DFT results

SrPb2Te3 (space group C2/m) by HSE → volume per atom 35.8 Å3/atom
barium oxide BaO (space group P63/mmc), (10-10) slab, 11.7 Å thin film by r²SCAN → surface energy σ 0.49 J/m^2
Ba3Pt7Sn2 (space group C2/m), neutral C interstitial, 36-atom cell by r²SCAN → maximum host-atom displacement 0.251 angstrom
intermetallic MoNi7 (space group Amm2) by r²SCAN → volume per atom 11.0 Å3/atom
corundum-type Ga2O3, substitutional Nb on the Ga site (Nb_Ga), site fraction 1/16 by SCAN+rVV10 (remark: doubtful: it includes the strain energy of another functional's geometry) → substitution energy 0.66 eV
gadolinium niobium oxide GdNbO4 (space group I41/a), (0 0 1) slab, 8.3 Å thin film by HSE → electron affinity χ 2.94 eV
MgZn2-type LuRe2 by HSEsol → density of states N(E) averaged over approximately E_F ± 0.4 eV 0.513 states/eV per atom
ordered Mg0.2Hg0.4Zn0.4Te (space group I-4m2) by GGA-PBEsol → bulk modulus K 44 GPa